- orthorhombic Al5Ir2Sr (space group Immm): DFT (r2SCAN) mean atoms-in-molecules (AIM) charge on Sr 1.38 e, mean atoms-in-molecules (AIM) charge on Ir -4.56 e, mean atoms-in-molecules (AIM) charge on Al 1.55 e
- rhombohedral MoRu3Y2 (space group R-3m): DFT (r2SCAN) hyperbolic bandwidth 0.00 eV, average interband dielectric loss factor ε″ over the 800–2500 nm band 44
- tetragonal Cu6NbS8Ti (space group P-4m2): DFT (r2SCAN) free-carrier plasma frequency 1.51 eV, Fermi velocity v_F (rms) 1.73 ×10⁵ m/s, resistivity–mean free path product (ρλ) 40.0 ×10⁻¹⁶ Ω m², smallest principal plasma frequency 1.49 eV, maximum Drude plasma frequency 1.55 eV, ρλ along the most favorable axis 37.6 ×10⁻¹⁶ Ω m²
- tetragonal NiP2PdSr (space group I-4m2): DFT (r2SCAN) interband contribution to ε_2 at 0.5 eV 27, interband contribution to ε_2 at 0.75 eV 19, interband contribution to ε_2 at 1 eV 15, interband contribution to ε_2 at 1.25 eV 12, interband contribution to ε_2 at 1.5 eV 11, interband contribution to ε_2 at 2 eV 10
- orthorhombic Au2CuHf2ScZn3 (space group Amm2): DFT (r2SCAN) N_3d(E_F) of Sc in states/(eV·Sc atom) 0.86, N_5d(E_F) of Hf in states/(eV·Hf atom) 1.10, N_3d(E_F) of Cu in states/(eV·Cu atom) 0.074, N_5d(E_F) of Au in states/(eV·Au atom) 0.080, N_3d(E_F) of Zn in states/(eV·Zn atom) 0.012
- orthorhombic AgCeRbSe3 (space group Cmcm): r2SCAN+rVV10 ΔH_f -1.43 eV per atom
- rhombohedral ordered W0.875Mo0.125 (space group R-3m): DFT (r2SCAN) N_5d(E_F) of W in states/(eV·W atom) 0.32, N_4d(E_F) of Mo in states/(eV·Mo atom) 0.38
- orthorhombic Ag4AuSn (space group Amm2): DFT (r2SCAN) minimum Ag–Ag interatomic distance 2.86 angstrom, first-neighbor distance r(Ag–Au) 2.89 angstrom, first-neighbor distance r(Ag–Sn) 2.96 angstrom